1. amorphous SiO2 film surface with an areal OH density of 4.1/nm², reaction Mo(CO)6 → Mo(CO)5* + CO at a full inhibitor layer of butylphosphonic acid (bound by BuPO3H2 + OH* → PC4H10O3* + H2O; 3.4 per nm²), less one molecule per cell,, 1.45 nm² periodic slab, gas held at 10 Pa: transition-state theory on r2SCAN+rVV10 (remark: not checked against measurements; from a constrained structure, not a true saddle; one patch of a glass that a learned potential made; the slab has a lower form; with estimated vibrations) lg(r_net / s⁻¹) per site, competing pathways excluded, T = 150 °C -18.2, lg(r_net / s⁻¹) per site, competing pathways excluded, T = 250 °C -14.8, lg(r_net / s⁻¹) per site, competing pathways excluded, T = 350 °C -12.5
2. InGaZnO4 in a low-density amorphous state at 5.24 g/cm³, Zn atom (bonded to 4 O; 3.43 Å from the defect) at an O vacancy holding two H (charge +2; as one H on metal and a hydroxyl; the missing O was bonded to 2 Ga and 1 Zn; nearest metals Ga at 1.7 Å, Ga at 1.9 Å, In at 4.0 Å, Ga at 4.0 Å and Zn at 4.2 Å): HSE06 on r2SCAN geometries (remark: such values missed their lab check; a learned potential made the glass) ⁶⁷Zn NQCC (C_Q) 23.4 MHz
3. gas-phase reaction ZnCl(OiPr) → ZnCl(OH) + propene: ωB97M(2)//PBE0-D3(BJ) (remark: not checked against measurements) enthalpy of activation at 298 K (one step) 248.5 kJ/mol
4. gaseous Al(C2H5)2(acac), acac: acetylacetonate: PBE0-D3(BJ) electric dipole moment 4.23 D, HOMO level -6.25 eV, computed HOMO-LUMO gap (E_LUMO − E_HOMO) 4.36 eV, zero-point energy 638.0 kJ/mol, S° at 298 K 522 J/(mol K)
5. amorphous In-Ga oxide (In:Ga = 1:1), O atom (bonded to 1 In and 2 Ga at 1.86 to 2.13 Å), defect-free, quenched sample 3: LAK on r2SCAN geometries (remark: such values missed their lab check; a learned potential made the glass) C_Q(¹⁷O) 4.98 MHz
6. NH3 adsorbed on Al-terminated Al3Ti(110): rev-vdW-DF2 minimum adsorbate–surface N–Al distance 2.10 Å, N–H bond length in the adsorbate 1.03 Å
7. F on O's site in amorphous In-Ga oxide (In:Ga = 1:5), at an O site originally bonded to Ga at 1.85 Å, Ga at 1.87 Å, Ga at 1.95 Å, Fermi level at the conduction band minimum, against ½F2 and ½O2: HSE06 (relaxed in HSE06) (remark: a learned potential made the glass; not checked against measurements; one site in one model; may include the glass's own relaxation; the ion has left its site, so it's more like an interstitial near a neutral vacancy) formation energy of the defect in the -1 charge state 0.43 eV
8. amorphous In-Ga-Zn oxide (In:Ga:Zn = 3:1:2), In atom (bonded to 4 O; to 5 O without the defect; 3.44 Å from the defect) at interstitial H (charge +1; as a hydroxyl; nearest metals Zn at 2.2 Å, Ga at 2.5 Å, Ga at 2.8 Å, Zn at 2.8 Å and In at 3.0 Å): HSE06 on r2SCAN geometries (remark: such values missed their lab check, which had only other elements; a learned potential made the glass) ¹¹⁵In quadrupolar coupling constant C_Q 113 MHz
9. TiO2 in the anatase structure, film with -3% equibiaxial strain in the (001) plane, I41/amd symmetry, ideal anatase axes ordered a ≤ b, monodomain, cell fully clamped, 0 K: r2SCAN+rVV10 with PBEsol's Born charges and ε∞ (remark: this method missed its lab check) mean zero-frequency dielectric permittivity ε(0) 32.1, static out-of-plane permittivity 26.7, static relative permittivity along the a axis 34.8, static dielectric tensor component ε_bb 34.8, static dielectric constant along c 26.7
10. Langmuir–Hinshelwood step NH3* + F* → NH2* + HF* on the Al-terminated (110) face of γ-TiAl: rev-vdW-DF2 (remark: not checked against measurements) energy of reaction with all species adsorbed separately 1.07 eV
11. aqueous conversion of [Ga(C2H7NO)(C2H8NO)(OH)(H2O)2]³⁺ (octahedral, singlet, ligand bound by 2 alcohol OH and 1 amine N, protonated at amine N and coordinated alcohol O ×2) to [Ga(C2H8NO)2(OH)2(H2O)2]³⁺ (octahedral, singlet, ligand bound by 2 alcohol OH, protonated at amine N ×2 and coordinated alcohol O ×2), balanced by liquid water; ligand, in any protonation state: ethanolamine: ωB97M-V/SMD//B3LYP-D4 with no outer waters (remark: not checked against measurements) standard-state Gibbs free energy change (25 °C) 23.6 kJ/mol
12. bond scission in CCHCHCCHC* to give CHCCHCHC* and a carbon adatom on Rh(111) with a pre-existing iodine adlayer of 3.0 atoms per nm², 1.01 nm² surface supercell: r2SCAN+rVV10//rev-vdW-DF2 (remark: not checked against measurements; the slab's lower magnetic state isn't used) energy of reaction with all species adsorbed separately -0.09 eV